{"compound": "FeCo3Si2", "space_group": "C2/m", "system": "C2/m ordering, 47% unlike pairs", "method": "hybrid DFT (HSE06)", "theoretical bandgap [eV]": 0.00}
{"compound": "Cu2SnTe3", "space_group": "Imm2", "system": "+1.5% biaxial strain in the (010) plane", "method": "HISS", "remark": "doubtful", "theoretical bandgap [eV]": 0.49}
{"compound": "ScSb3Se4Te2", "system": "sheet", "method": "DFT (r2SCAN)", "mh* (harmonic average over directions) [m0]": 0.665}
{"compound": "CsIrS2", "space_group": "P63/mmc", "method": "PET-OMat-S (machine-learned potential)", "elastic stiffness c44 [GPa]": 27.60, "Voigt-Reuss-Hill Poisson ratio ν_VRH": 0.268, "vL (polycrystal) [km s⁻¹]": 3.886, "shear sound speed (polycrystalline) [km s⁻¹]": 2.187, "Debye temperature ΘD from the average sound velocity [K]": 255.7}